r2SCAN+rVV10 predicts that wurtzite GaN co-doped with Mg (8.33% of cation sites) and Zr (8.33% of cation sites) ((0001) film, -2% biaxial strain, one Ga40Mg4Zr4N48 SQS) has a (Z*_11 + Z*_22)/2 of N, mean, with axis 3 along c of -2.67 e and a mean c-axis Born effective charge of N of -2.84 e.
a collision-limit estimate on ωB97M-V//PBE0-D3(BJ) predicts that the gas-phase reaction B(NEt2)3 → B(NEt2)2 + NEt2 (remark: not checked against measurements) has an upper limit of log10 k∞ (k∞ in s⁻¹) at 200 °C of -28.7, an upper limit of log10 k∞ (k∞ in s⁻¹) at 300 °C of -19.8 and an upper limit of log10 k∞ (k∞ in s⁻¹) at 400 °C of -13.5.
r2SCAN+rVV10 gives a substrate-free HfO2 film with a thickness of 5 cation layers, cut parallel to the (111) plane of the polar Pca21 crystal (polar axis c, with 1 × (O²⁻ added on the positive face and O²⁻ taken off on the negative face) per 45 Å² cell) (remark: not checked against measurements) an effective co-ordination number of cation layer 1, counting inwards from the face with positive bound polarisation charge of 5.5, an effective co-ordination number of cation layer 2, counting inwards from the face with positive bound polarisation charge of 6.6, an effective co-ordination number of cation layer 3, counting inwards from the face with positive bound polarisation charge of 7.0, an effective co-ordination number of cation layer 4, counting inwards from the face with positive bound polarisation charge of 6.6 and an effective co-ordination number of cation layer 5, counting inwards from the face with positive bound polarisation charge of 5.4.
PBE0-D3(BJ) gives gaseous BCl3(NH2Me) a coordination bond length B-Cl, central atom to ligand of 1.828 Å, a coordination bond length B-N, central atom to ligand of 1.612 Å, an IAO atomic charge at the B centre of 0.14 e and a QTAIM charge on the central B of 2.05 e.
ωB97M-V//ωB97X-D3(BJ) gives Fe(O2CH)(g) dissociating to Fe(g) and O2CH(g) (remark: not checked against measurements; a ground state's spin is unsure) a D_0 of 3.60 eV.
CCSD(T)//ωB97X-D3(BJ) gives the gas-phase dissociative electron attachment e⁻ + SiF2(NEtMe) → SiF2⁻ + NEtMe (remark: not checked against measurements) a thermochemical reaction threshold ΔE(0 K) of 1.78 eV.
r2SCAN+rVV10//rev-vdW-DF2 gives the reaction RhCl(PF3)2* + Al* → Rh(PF3)2* + AlCl* on Rh(211) (remark: this method puts whole depositions too far uphill; a bond is so stretched that an adsorbate may be little more than its pieces; the slab's lower magnetic state isn't used) a reaction energy for separately adsorbed reactants and products of -0.51 eV.
RPBE//rev-vdW-DF2 gives the reaction CH3N(CH2)CH3* → CH3N(CH2)CH2* + H* on Al-terminated RuAl(100) a transition-state energy relative to the adsorbed reactant of 1.47 eV.
HSE06 on r2SCAN+rVV10 geometries gives a free-standing (011) film of 8 cation layers cut from polar orthorhombic (Pca21) ZrO2 (polar axis c, with 1 × (F⁻ added on the positive face and H⁺ added on the negative face) per 38 Å² cell) (remark: not checked against measurements; rough, as the bare film leaves this phase) a HF uptake energy of the bare film, normalised to the number of charge pairs placed on its faces (negative if favourable) of -1.161 eV.
rev-vdW-DF2 gives Rh(CH2CHCH2)(ads) → Rh(CH2CHCH)(ads) + H(ads) on RhAl(110) with mixed Al/Rh termination (remark: this method missed its lab check) a transition-state energy relative to the adsorbed reactant of 0.71 eV.
RPBE//rev-vdW-DF2 predicts that the elementary step CNH2* + * → NH2* + C* on Mo(321) has a transition-state energy relative to the adsorbed reactant of 0.79 eV.
HSE06 ΔSCF on r2SCAN+rVV10 geometries gives a Mo atom (in ClMoO2; bonded to 2 O and Cl, and to Si of the surface) of the adsorbed product of the step Si-H* + MoO2Cl2 → Si-MoO2Cl* + HCl on 4H-SiC(0001), with one H on each top Si atom (coverage 1.02 per nm²) (remark: not checked against measurements; the product may have lower forms; less sure, as electrons probably drifted into a level that the hole pulls down; less sure for a transition metal in a compound) a Mo 3d5/2 core-level shift (CLS) referenced to Mo with 2 O and 2 Cl neighbors in the free MoO2Cl2 molecule of -3.13 eV.
r²SCAN gives Sn-substituted ZrO2 in the antipolar orthorhombic Pbca structure (6.25% of cation sites) with uncompensated vacancies on 3.12% of the O sublattice (zero stress, one Zr30Sn2O62 special quasirandom structure (SQS)) (remark: not checked against measurements) a relative energy with respect to the ferroelectric Pca2_1 phase of -3.5 meV per formula unit.
r2SCAN+rVV10 gives the etch step (*Si)2(*SiF)Si• + SF6(g) → (*Si)2(*SiF)SiF + SF5(g) (the dangling bond taking F from SF6) on mono-F-terminated Si(100)-(2×1) (one F bonded to each dimer atom) (1.18 nm² supercell) a silicon-fluorine distance in the transition-state geometry, for the bond that forms of 2.16 Å, an interatomic F-S distance in the activated complex (bond cleaved by the reaction) of 1.79 Å and an ω_imag at the TS, lower bound on its absolute value of 518 cm-1.
ωB97M-V//r2SCAN+rVV10 with a CCSD(T) cluster correction predicts that the etch step (*CH2)2(*O)SiF + H(g) → (*CH2)(*O)SiF• + *CH3 (H• breaking the Si-C back bond, from the C side; CH2 in place of two of the site's O neighbours) on hydroxylated (101) surface of α-cristobalite SiO2 with 4.9 single silanol groups nm⁻² (1.63 nm² supercell) (remark: this method missed its lab check on barriers; semilocal DFT tends to lower or remove radicals' barriers; the product probably lies well above its usual form) has a reverse reaction barrier of 1.53 eV.
RPBE + transition-state theory with r2SCAN vibrations gives Al3Ti (titanium trialuminide) [I4/mmm] (D0_22-ordered, no deviation from stoichiometry) (remark: the same calculation in r2SCAN missed its lab check on diffusion in compounds) a local Arrhenius slope −k_B ∂ln D/∂(1/T) at 300 °C for net-transport, non-tracer D of Al within the basal plane of 2.90 eV, a log10 of the mass-transport (not tracer) diffusion coefficient of Al in cm²/s at 100 °C in the basal plane of -40.0, a log10 of the mass-transport (not tracer) diffusion coefficient of Al in cm²/s at 300 °C in the basal plane of -26.3 and a log10 of the mass-transport (not tracer) diffusion coefficient of Al in cm²/s at 400 °C in the basal plane of -22.5.
PBEsol (partly with r2SCAN force constants) + T-matrix and Boltzmann transport predicts that W replacing Ge in zinc-blende Ge0.5Si0.5 (1×10²⁰ neutral defects per cm³, each with 2 unpaired electrons, host modeled as ordered) (remark: the same calculation in r2SCAN missed its lab check; leaves out scattering by the defect's spin or reorientation; from a small supercell, whose images affect the defect strongly; the real, disordered material conducts heat much less well) has a phonon thermal conductivity degradation (T = 300 K) of 66 % and an extra thermal resistivity at T = 300 K of 18 m K/kW.
rev-vdW-DF2 with HSE06 band edges predicts that Sc replacing Si in Si2ON2 (disilicon dinitride oxide) [Cmc21] (each chemical potential set to the energy per atom of the pure element) (remark: not converged with the cell's size; not checked against measurements) has a defect formation enthalpy with the Fermi energy at midgap of -0.06 eV and a q minimizing the formation energy E_f(q) at E_F = E_g/2 above the VBM of -1 e.
r²SCAN gives monoclinic HfO2 (P21/c) alloyed with Ti at 25% of the metal sites (zero stress, one Hf24Ti8O64 special quasirandom structure (SQS)) (remark: not checked against measurements) a mean electronic dielectric constant of 5.04.
HSE predicts that F on O's site in amorphous Ga2O3 (at an O site originally bonded to Ga at 1.81 Å, Ga at 1.89 Å, Ga at 1.90 Å, Fermi level at the conduction band minimum, against ½F2 and ½O2) (remark: a learned potential made the glass; not checked against measurements; one site in one model) has a ΔE_f (charge +1) of 0.38 eV.
harmonic transition-state theory on RPBE//rev-vdW-DF2 predicts that SiHOC(CH3)(CHC(CH3)(O))(ads) → SiOC(CH3)(CHC(CH3)(O))(ads) + H(ads) on NiSi(111) (Ni/Si-terminated) (remark: the saddle has no imaginary mode on a rigid slab; the saddle is mainly another motion than the bond's breaking) has a base-10 logarithm of the forward reaction rate constant in s⁻¹ at 200 °C of 4.4, a base-10 logarithm of the forward reaction rate constant in s⁻¹ at 300 °C of 5.7 and a base-10 logarithm of the forward reaction rate constant in s⁻¹ at 400 °C of 6.6.
B2GP-PLYP-D3(BJ)//ωB97X-D3(BJ) gives the gas-phase ion-pair formation e⁻ + RuCp(allyl)(CO) → Ru(allyl)(CO)⁺ + Cp⁻ + e⁻ (remark: not checked against measurements) a thermochemical reaction threshold ΔE(0 K) of 9.81 eV.
transition-state theory on rev-vdW-DF2//r2SCAN+rVV10 gives the reaction HfCp(NMe2)3 → Hf(C5H5)(NMe2)2* + NMe2* (HfCp(NMe2)3 = (cyclopentadienyl)tris(dimethylamido)hafnium) at a full inhibitor layer of N,N-dimethylaniline (bound by PhNMe2 → C8H10N* + ½ H2; 1.9 per nm²) on clean (0001) surface of ruthenium (1.57 nm² periodic slab, gas held at 10 Pa) (remark: not checked against measurements; from a constrained structure, not a true saddle; the inhibitors move aside, over an unknown barrier; with estimated vibrations) a log k (base 10, k in s⁻¹) for the surface reaction from the adsorbed state at 250 °C of -19.6.
r2SCAN+rVV10 gives Hf(OiPr)4 adsorbed on bare β-Mo2N(001) (molecularly adsorbed at 0.69 per nm²) (remark: the surface is metastable, as it has a lower form) an energy cost of deforming the surface to its adsorbed geometry of 0.56 eV, a distortion energy of the adsorbate, E_dist,ads of 3.36 eV, an interaction energy of the deformed adsorbate and surface of -8.70 eV and a nonlocal vdW term of the adsorption energy of -1.73 eV.
CCSD(T)//ωB97X-D3(BJ) predicts that the gas-phase dissociative ionization e⁻ + SbH2Et → SbHEt + H⁺ + 2 e⁻ (remark: not checked against measurements) has a thermochemical reaction threshold ΔE(0 K) of 16.41 eV.
ωB97M-V without VV10//ωB97X-D3(BJ) gives gaseous PI2 (name: phosphorus diiodide) (remark: not checked against measurements) a static electronic polarizability (α_xx + α_yy + α_zz)/3 of 14.8 Å³.
r2SCAN+rVV10 predicts that AlMe2Cl on the clean (111) surface of aluminum (molecularly adsorbed at 0.91 per nm²) (remark: this method missed its lab check) has an adsorption energy relative to ½ [AlMe2Cl]2 of -0.19 eV.
RPBE//r2SCAN+rVV10 gives the reaction Al(NMe2)* + F* + Ga(NMe2)3(g) → Al(NMe2)2* + GaF(NMe2)2(g) at a top Al atom (originally bonded to 3 O and 3 F) on fluorinated α-Al2O3(0001), with 15.3 F per nm² (1.37 nm² cell) (remark: not checked against measurements; a state may be metastable) an energy change on ligand uptake of 1.04 eV.
RPBE ΔSCF on r2SCAN+rVV10 geometries predicts that a Ru atom (bonded to 6 C, and to 2 Si and 2 Ti of the surface) of intact adsorbed RuCp2 on clean C54-TiSi2(001) slab (adsorbed at a surface density of 0.64 × 10¹⁴ per cm²) (remark: not checked against measurements; the thin slab distorts; the surface is metastable, as it has a lower form; partly dissociated, with a bond stretched by over 18%; less sure for a transition metal in a compound) has a core-level Ru 3d5/2 binding-energy shift (relative to Ru bonded to 10 C in gaseous RuCp2, after adding the adsorbate-free surface's work function) of -1.91 eV.
optB88-vdW//r2SCAN+rVV10 predicts that the reaction BuSH → SBu* + H* (by S-H scission, with the H going to the surface's O; BuSH = butanethiol) on tungsten (110) surface with an ordered (2×1) oxygen adlayer in three-fold hollows at half-monolayer coverage (surface cell area 1.13 nm²) (remark: r2SCAN+rVV10 missed its lab check on barriers) has an activation energy E_a referenced to the adsorbed state of 0.47 eV and a transition-state energy relative to the separated reactants of -0.87 eV.
transition-state theory on ωB97M-V//r2SCAN+rVV10 gives tricarbonyl(trimethylenemethane)ruthenium adsorbed on a full inhibitor layer of (dimethylamino)trimethylsilane (bound by SiMe3(NMe2) + H* → SiC3H9* + C2H7N; 3.4 per nm²), less one molecule per cell, on amorphous TiO2 film surface with an areal OH density of 4.1/nm² (surface cell area 1.46 nm²) (remark: not checked against measurements; one patch of a glass that a learned potential made; with estimated vibrations) an Arrhenius E_des for intact molecular desorption at 250 °C of 0.54 eV, a log10[k_des,mol (s⁻¹)] at 150 °C of 11.0 and a log10[k_des,mol (s⁻¹)] at 250 °C of 12.3.
r2SCAN+rVV10 gives the short-circuited Pt(110)/Pca2_1-Hf0.5Zr0.5O2(001)/Pt(110) heterostructure (8 cation planes thick, ordered alloy, fcc Pt strained to fit the film, abrupt single-domain model, polarization counted from cubic fluorite, polarized from bottom to top, with one O moved from the film's outermost layer into the electrode at the bottom interface, one per 79 Å², neutral cell) (remark: not checked against measurements; the electrode is strained by up to 5.7%; an electrode reconstructed; the defect is spread over several sites; an unfinished lab check has two electrodes in the wrong order) an energy to transfer that O atom into the electrode of 2.21 eV.